Calculated properties

- amorphous In2O3 (a-In2O3), O atom (neighbours In at 2.11 Å (which has 5 O), In at 2.18 Å (5 O), In at 2.27 Å (6 O), In at 2.27 Å (6 O); 2.71 Å from the defect) at an O vacancy (charge 0; the missing O was bonded to 4 In; nearest metals In at 2.0 Å, In at 2.1 Å, In at 2.3 Å, In at 2.8 Å and In at 3.4 Å): LAK with a full core hole on r²SCAN geometries (remark: such values missed their lab check; a learned potential made the glass; the structure isn't a minimum in HSE06; it may ionize in a larger cell) O K-edge XAS onset shift vs. the same atom in the defect-free structure -0.67 eV, ΔE_centroid (O K-edge XAS, relative to the same atom without the defect) -0.31 eV
- amorphous InGaZnO4 (cooled at 3 K/ps), O atom (neighbours Ga at 1.85 Å (which has 4 O), In at 2.06 Å (5 O), In at 2.26 Å (5 O); 3.21 Å from the defect) at an O vacancy (charge 0; the missing O was bonded to 3 In and 1 Zn; nearest metals Zn at 1.7 Å, In at 1.8 Å, In at 2.6 Å, In at 3.1 Å and In at 3.3 Å): r²SCAN with half a core hole (remark: such values missed their lab check; a learned potential made the glass) O K-edge XAS onset shift vs. the same atom in the defect-free structure -0.63 eV, ΔE_centroid (O K-edge XAS, relative to the same atom without the defect) -0.14 eV
- amorphous In-Zn oxide (In:Zn = 5:1), O atom (neighbours In at 2.09 Å (which has 4 O), In at 2.13 Å (4 O), In at 2.26 Å (6 O), In at 2.34 Å (6 O); 2.61 Å from the defect) at an O vacancy (charge +2; the missing O was bonded to 3 In and 1 Zn; nearest metals Zn at 2.5 Å, In at 2.6 Å, In at 2.7 Å, In at 2.7 Å and In at 3.0 Å): LAK with a full core hole on r²SCAN geometries (remark: such values missed their lab check; a learned potential made the glass) O K-edge XAS onset shift vs. the same atom in the defect-free structure -0.47 eV, ΔE_centroid (O K-edge XAS, relative to the same atom without the defect) -0.22 eV
- amorphous indium gallium zinc oxide with an atomic ratio of In:Ga:Zn = 1:2:1, O atom (neighbours Zn at 1.94 Å (which has 4 O), Ga at 1.98 Å (5 O), Zn at 2.08 Å (4 O), Ga at 2.15 Å (5 O); 2.52 Å from the defect) at an O vacancy (charge +2; the missing O was bonded to 1 In and 2 Zn; nearest metals Zn at 2.0 Å, In at 2.0 Å, Zn at 2.1 Å, Ga at 3.5 Å and In at 3.7 Å): r²SCAN with half a core hole (remark: such values missed their lab check; a learned potential made the glass; includes a lasting rearrangement of the glass) O K-edge XAS onset shift vs. the same atom in the defect-free structure -0.47 eV, ΔE_centroid (O K-edge XAS, relative to the same atom without the defect) -0.19 eV
- a-Ga-Zn-O (cation ratio Ga:Zn = 1:2), O atom (of a hydroxyl; neighbours Ga at 1.92 Å (which has 4 O), Zn at 2.08 Å (4 O), Zn at 2.22 Å (5 O); H at 0.970 Å; 0.97 Å from the defect) at interstitial H (charge +1; as a hydroxyl; nearest metals Ga at 2.4 Å, Zn at 2.5 Å, Zn at 2.6 Å, Ga at 2.8 Å and Zn at 3.1 Å): r²SCAN with half a core hole (remark: such values missed their lab check; a learned potential made the glass) O K-edge XAS onset shift vs. the same atom in the defect-free structure 2.13 eV, ΔE_centroid (O K-edge XAS, relative to the same atom without the defect) 0.98 eV
- amorphous indium gallium zinc oxide with an atomic ratio of In:Ga:Zn = 2:1:3, O atom (neighbours Ga at 1.84 Å (which has 4 O), Zn at 2.01 Å (3 O), Zn at 2.07 Å (4 O), In at 2.23 Å (6 O); 2.29 Å from the defect) at an O vacancy (charge +2; the missing O was bonded to 1 Ga and 2 Zn; nearest metals Zn at 2.0 Å, Ga at 2.4 Å, Zn at 2.7 Å, Zn at 2.8 Å and Ga at 3.3 Å): LAK with a full core hole on r²SCAN geometries (remark: such values missed their lab check; a learned potential made the glass; includes a lasting rearrangement of the glass) O K-edge XAS onset shift vs. the same atom in the defect-free structure 0.41 eV, ΔE_centroid (O K-edge XAS, relative to the same atom without the defect) -0.15 eV
- a-In-Ga-O (cation ratio In:Ga = 1:5), O atom (neighbours Ga at 1.82 Å (which has 4 O), Ga at 1.88 Å (4 O), Ga at 2.04 Å (4 O); 2.3 Å from the defect) at an O vacancy (charge 0; the missing O was bonded to 3 Ga; nearest metals Ga at 1.5 Å, Ga at 1.6 Å, Ga at 2.2 Å, Ga at 3.5 Å and Ga at 3.9 Å): r²SCAN with half a core hole (remark: such values missed their lab check; a learned potential made the glass) O K-edge XAS onset shift vs. the same atom in the defect-free structure -0.39 eV, ΔE_centroid (O K-edge XAS, relative to the same atom without the defect) -0.43 eV
- a-Ga-Zn-O (cation ratio Ga:Zn = 1:5), O atom (neighbours Ga at 1.87 Å (which has 4 O), Zn at 1.96 Å (4 O), Zn at 2.02 Å (3 O), Zn at 2.26 Å (4 O); 2.62 Å from the defect) at an O vacancy (charge 0; the missing O was bonded to 1 Ga and 2 Zn; nearest metals Ga at 1.5 Å, Zn at 1.5 Å, Zn at 1.8 Å, Ga at 3.1 Å and Zn at 3.2 Å): r²SCAN with a full core hole (remark: such values missed their lab check; a learned potential made the glass) O K-edge XAS onset shift vs. the same atom in the defect-free structure -0.09 eV, ΔE_centroid (O K-edge XAS, relative to the same atom without the defect) -0.14 eV
- a-In-Zn-O (cation ratio In:Zn = 2:1), O atom (of a hydroxyl; neighbours Zn at 2.14 Å (which has 5 O), In at 2.17 Å (6 O), In at 2.22 Å (6 O); H at 0.980 Å; 0.98 Å from the defect) at interstitial H (charge +1; as a hydroxyl; nearest metals In at 2.6 Å, In at 2.6 Å, Zn at 2.7 Å, Zn at 2.8 Å and Zn at 3.0 Å): LAK with a full core hole on r²SCAN geometries (remark: such values missed their lab check; a learned potential made the glass; includes a lasting rearrangement of the glass) O K-edge XAS onset shift vs. the same atom in the defect-free structure 2.10 eV, ΔE_centroid (O K-edge XAS, relative to the same atom without the defect) 0.90 eV
- amorphous Ga2O3 (a-Ga2O3), O atom (neighbours Ga at 1.84 Å (which has 4 O), Ga at 1.85 Å (4 O), Ga at 2.11 Å (6 O); 3.77 Å from the defect) at an O vacancy (charge +2; the missing O was bonded to 3 Ga; nearest metals Ga at 1.6 Å, Ga at 2.5 Å, Ga at 2.7 Å, Ga at 3.2 Å and Ga at 3.3 Å): LAK with a full core hole on r²SCAN geometries (remark: such values missed their lab check; a learned potential made the glass) O K-edge XAS onset shift vs. the same atom in the defect-free structure 0.32 eV, ΔE_centroid (O K-edge XAS, relative to the same atom without the defect) 0.09 eV
- amorphous indium gallium zinc oxide with an atomic ratio of In:Ga:Zn = 2:2:1, O atom (of a hydroxyl; neighbours Zn at 1.99 Å (which has 4 O), In at 2.12 Å (6 O), In at 2.55 Å (6 O); H at 0.985 Å; 0.98 Å from the defect) at interstitial H (charge +1; as a hydroxyl; nearest metals Zn at 2.5 Å, Zn at 2.7 Å, Ga at 2.8 Å, In at 2.8 Å and In at 2.9 Å): LAK with a full core hole on r²SCAN geometries (remark: such values missed their lab check; a learned potential made the glass) O K-edge XAS onset shift vs. the same atom in the defect-free structure 2.44 eV, ΔE_centroid (O K-edge XAS, relative to the same atom without the defect) 1.01 eV
- amorphous indium gallium zinc oxide with an atomic ratio of In:Ga:Zn = 1:3:6, O atom (neighbours Ga at 1.81 Å (which has 4 O), Zn at 1.90 Å (4 O), Zn at 1.97 Å (4 O); 2.46 Å from the defect) at an O vacancy (charge 0; the missing O was bonded to 2 Ga and 2 Zn; nearest metals Ga at 1.5 Å, Zn at 1.6 Å, Zn at 2.3 Å, Ga at 2.7 Å and Ga at 3.5 Å): LAK with a full core hole on r²SCAN geometries (remark: such values missed their lab check; a learned potential made the glass) O K-edge XAS onset shift vs. the same atom in the defect-free structure -0.35 eV, ΔE_centroid (O K-edge XAS, relative to the same atom without the defect) -0.13 eV
- amorphous indium gallium zinc oxide with an atomic ratio of In:Ga:Zn = 5:1:3, O atom (of a hydroxyl; neighbours Zn at 2.02 Å (which has 4 O), Zn at 2.03 Å (4 O), Zn at 2.08 Å (4 O); H at 0.997 Å; 1.0 Å from the defect) at interstitial H (charge +1; as a hydroxyl; nearest metals Zn at 2.3 Å, Zn at 2.4 Å, Zn at 2.6 Å, In at 2.8 Å and Zn at 3.0 Å): r²SCAN with a full core hole (remark: such values missed their lab check; a learned potential made the glass) O K-edge XAS onset shift vs. the same atom in the defect-free structure 2.15 eV, ΔE_centroid (O K-edge XAS, relative to the same atom without the defect) 0.97 eV
- amorphous indium gallium zinc oxide with an atomic ratio of In:Ga:Zn = 1:1:4, O atom (neighbours Ga at 1.96 Å (which has 4 O), Zn at 1.97 Å (4 O), Zn at 2.14 Å (4 O), Zn at 2.14 Å (4 O); 1.78 Å from the defect) at an O vacancy (charge +2; the missing O was bonded to 1 Ga and 3 Zn; nearest metals Ga at 1.8 Å, Zn at 2.0 Å, Zn at 2.3 Å, Zn at 2.5 Å and Ga at 2.9 Å): r²SCAN with half a core hole (remark: such values missed their lab check; a learned potential made the glass) O K-edge XAS onset shift vs. the same atom in the defect-free structure 0.18 eV, ΔE_centroid (O K-edge XAS, relative to the same atom without the defect) -0.29 eV
- amorphous In-Ga-Zn oxide (In:Ga:Zn = 5:1:6), O atom (of a hydroxyl; neighbours In at 2.23 Å (which has 6 O), In at 2.30 Å (6 O), In at 2.48 Å (6 O); H at 0.974 Å; 0.97 Å from the defect) at interstitial H (charge +1; as a hydroxyl; nearest metals In at 2.6 Å, Zn at 2.7 Å, In at 2.8 Å, In at 2.8 Å and Ga at 2.9 Å): r²SCAN with half a core hole (remark: such values missed their lab check; a learned potential made the glass) O K-edge XAS onset shift vs. the same atom in the defect-free structure 2.13 eV, ΔE_centroid (O K-edge XAS, relative to the same atom without the defect) 1.43 eV
- amorphous indium gallium zinc oxide with an atomic ratio of In:Ga:Zn = 4:2:3, O atom (of those within 4 Å) whose 1s level changes most at an O vacancy (charge 0): r²SCAN with half a core hole (remark: such values missed their lab check; a learned potential made the glass; some sites may ionize in a larger cell; some sites include a lasting rearrangement of the glass) shift of the O K-edge absorption onset relative to the same atom without the defect, mean over the 3 sites bonded to 2 In, 1 Ga and 1 Zn -0.20 eV, avg. O K-edge XAS ΔE_onset (4 sites bonded to 3 In + 1 Zn, ref. same atom without defect) -0.40 eV, shift of the O K-edge absorption onset relative to the same atom without the defect, mean over the 4 sites bonded to 1 In, 1 Ga and 1 Zn -0.36 eV, first-moment (centroid) shift ΔE of the O K-edge absorption versus the same atom in the defect-free host, mean for 23 sites -0.12 eV, defect-induced shift of the O K-edge XAS centroid for the same atom (lowest of 23 sites) -0.40 eV, maximum signed shift among 23 sites of the O K-edge NEXAFS centroid from that of the same atom in the defect-free cell 0.37 eV
- a-In-Ga-O (cation ratio In:Ga = 1:2), O atom (neighbours Ga at 1.82 Å (which has 4 O), Ga at 1.96 Å (3 O), In at 2.10 Å (5 O); 2.35 Å from the defect) at an O vacancy (charge 0; the missing O was bonded to 1 In and 2 Ga; nearest metals Ga at 1.5 Å, In at 1.9 Å, Ga at 2.4 Å, In at 3.2 Å and Ga at 3.6 Å): r²SCAN with a full core hole (remark: such values missed their lab check; a learned potential made the glass) O K-edge XAS onset shift vs. the same atom in the defect-free structure -0.68 eV, ΔE_centroid (O K-edge XAS, relative to the same atom without the defect) -0.05 eV
- a-In-Zn-O (cation ratio In:Zn = 1:3), O atom (neighbours Zn at 1.95 Å (which has 4 O), Zn at 2.05 Å (5 O), In at 2.14 Å (4 O), In at 2.27 Å (6 O); 1.93 Å from the defect) at an O vacancy (charge +2; the missing O was bonded to 1 In and 3 Zn; nearest metals Zn at 2.3 Å, In at 2.3 Å, Zn at 2.6 Å, Zn at 2.7 Å and Zn at 2.7 Å): r²SCAN with a full core hole (remark: such values missed their lab check; a learned potential made the glass) O K-edge XAS onset shift vs. the same atom in the defect-free structure -0.25 eV, ΔE_centroid (O K-edge XAS, relative to the same atom without the defect) -0.13 eV
- a-In-Ga-O (cation ratio In:Ga = 2:1), O atom (neighbours Ga at 1.79 Å (which has 4 O), In at 2.04 Å (5 O), In at 2.27 Å (4 O); 3.27 Å from the defect) at an O vacancy (charge 0; the missing O was bonded to 2 In and 1 Ga; nearest metals In at 1.7 Å, In at 1.9 Å, Ga at 2.0 Å, In at 3.6 Å and In at 3.8 Å): r²SCAN with a full core hole (remark: such values missed their lab check; a learned potential made the glass) O K-edge XAS onset shift vs. the same atom in the defect-free structure -0.48 eV, ΔE_centroid (O K-edge XAS, relative to the same atom without the defect) 0.06 eV
- amorphous In-Ga-Zn oxide (In:Ga:Zn = 2:3:1), O atom (neighbours Ga at 1.87 Å (which has 6 O), In at 2.08 Å (6 O), In at 2.12 Å (5 O); 3.84 Å from the defect) at an O vacancy (charge +2; the missing O was bonded to 2 In and 2 Zn; nearest metals In at 1.8 Å, Zn at 2.0 Å, Zn at 2.3 Å, In at 3.0 Å and Ga at 3.3 Å): r²SCAN with a full core hole (remark: such values missed their lab check; a learned potential made the glass) O K-edge XAS onset shift vs. the same atom in the defect-free structure 0.02 eV, ΔE_centroid (O K-edge XAS, relative to the same atom without the defect) 0.12 eV
- amorphous Ga-Zn oxide (Ga:Zn = 1:1), O atom (neighbours Ga at 1.86 Å (which has 4 O), Ga at 1.89 Å (4 O), Zn at 1.96 Å (4 O); 3.16 Å from the defect) at an O vacancy (charge +2; the missing O was bonded to 2 Ga and 1 Zn; nearest metals Zn at 2.7 Å, Ga at 2.7 Å, Ga at 3.1 Å, Zn at 3.7 Å and Ga at 3.8 Å): r²SCAN with half a core hole (remark: such values missed their lab check; a learned potential made the glass) O K-edge XAS onset shift vs. the same atom in the defect-free structure -0.43 eV, ΔE_centroid (O K-edge XAS, relative to the same atom without the defect) -0.12 eV
- a-In-Ga-O (cation ratio In:Ga = 1:1), O atom (neighbours Ga at 1.82 Å (which has 4 O), Ga at 1.84 Å (4 O), In at 2.24 Å (6 O); 1.98 Å from the defect) at an O vacancy (charge +2; the missing O was bonded to 1 In and 2 Ga; nearest metals Ga at 2.2 Å, Ga at 2.3 Å, In at 2.5 Å, Ga at 2.8 Å and Ga at 3.6 Å): LAK with a full core hole on r²SCAN geometries (remark: such values missed their lab check; a learned potential made the glass) O K-edge XAS onset shift vs. the same atom in the defect-free structure -0.04 eV, ΔE_centroid (O K-edge XAS, relative to the same atom without the defect) -0.33 eV
- a-In-Zn-O (cation ratio In:Zn = 1:5), O atom (of a hydroxyl; neighbours Zn at 1.99 Å (which has 4 O), Zn at 2.15 Å (4 O), Zn at 2.18 Å (5 O); H at 0.997 Å; 1.0 Å from the defect) at interstitial H (charge +1; as a hydroxyl; nearest metals Zn at 2.2 Å, Zn at 2.4 Å, Zn at 2.6 Å, Zn at 2.7 Å and In at 2.8 Å): LAK with a full core hole on r²SCAN geometries (remark: such values missed their lab check; a learned potential made the glass) O K-edge XAS onset shift vs. the same atom in the defect-free structure 2.19 eV, ΔE_centroid (O K-edge XAS, relative to the same atom without the defect) 0.78 eV
- amorphous In-Ga-Zn oxide (In:Ga:Zn = 1:1:2), O atom (neighbours Zn at 1.92 Å (which has 4 O), Zn at 2.01 Å (3 O), Zn at 2.07 Å (4 O), Zn at 2.13 Å (4 O); 2.49 Å from the defect) at an O vacancy (charge 0; the missing O was bonded to 1 In and 3 Zn; nearest metals In at 1.6 Å, Zn at 1.8 Å, Zn at 2.3 Å, Zn at 2.4 Å and Ga at 3.6 Å): r²SCAN with half a core hole (remark: such values missed their lab check; a learned potential made the glass) O K-edge XAS onset shift vs. the same atom in the defect-free structure -0.04 eV, ΔE_centroid (O K-edge XAS, relative to the same atom without the defect) -0.41 eV